First-principles data

Calculations on CdNb2O6 (cadmium metaniobate) (space group C2/m, no. 12) (under biaxial strain of -3.6% in the (001) plane) with PET-OMAD-S (machine-learned potential) yield a volume of 12.8 Å³/atom.
Calculations on BaSrCaRuO6 (space group F-43m) with r2SCAN+rVV10 (remark: not the ground state) yield a volume of 14.0 Å³/atom.
Calculations on Nb5Au3 (space group P4/mmm, no. 123) with LDA (remark: doubtful: it includes the strain energy of another functional's geometry) yield a formation energy of -0.15 eV/atom.
With GGA-PBEsol, we obtain for CaTiH4 (space group R-3m, no. 166) a bulk modulus of 86 GPa.
Calculations on RbCaVI2Cl4 (space group C2, no. 5) (NSP calculation) with LDA yield a computed band gap of 0.00 eV.
Calculations on C2H5F6N2Bi (space group P21/c, no. 14) with rVV10 (remark: without LO-TO splitting) yield a highest zone-center phonon of 3282 cm-1.
With optPBE-vdW, we obtain for FeCoPt5 (space group R3m, no. 160) a density of states within about 0.2 eV of the Fermi level of 1.028 states/eV per atom, a spin polarisation near the Fermi level of -24.53 % and a largest spin moment on one atom of 2.931 μB.
Calculations on Y3FeGa5 (space group P-62m, no. 189) with SOGGA yield a volume of 18.6 Å³/atom.
With r²SCAN, we obtain for Cr3AgO8 (space group C2/m, no. 12) a largest spin moment on one atom of 2.631 μB.
With rev-vdW-DF2, we obtain for Mo3S4Se2 (space group Cm, no. 8) (under biaxial strain of +3% in the (001) plane) a volume of 19.2 Å³/atom.
With HSE06, we obtain for K2NaNF6 (space group Fm-3m) a density of 2.867 g/cm³, a mean distance to the nearest neighbour of 2.055 Å, a lattice constant a of 8.097 Å and a mean distance from the K site to its 12 nearest neighbours of 2.872 Å.
With GGA-PBEsol, we obtain for TlAlW2O8 (space group P-3m1, no. 164) (remark: doubtful) a hole mass (harmonic mean over directions) of 2.115 m_e.
Calculations on Zr4InSiC2 (space group P-6m2, no. 187) with HSE03 yield a density of states within about 0.2 eV of the Fermi level of 0.334 states/eV per atom.
With PET-OMat-S (machine-learned potential), we obtain for CrAs2 (space group Pa-3) a lowest optical phonon at the zone centre (negative if imaginary) of -116.3 cm⁻¹.
With GGA-PBEsol, we obtain for CdSnSTe (space group Cm, no. 8) a volume of 25.0 Å³/atom.
With PET-MAD-S 1.6 (machine-learned potential), we obtain for Nb4AlC2 (space group R-3m, no. 166) a shear modulus (Hill average) of 84.29 GPa, a Young's modulus (Hill average) of 219.6 GPa, an elastic constant C11 of 332.8 GPa, an elastic constant C12 of 99.67 GPa, an elastic constant C13 of 135.1 GPa and an elastic constant C33 of 264.3 GPa.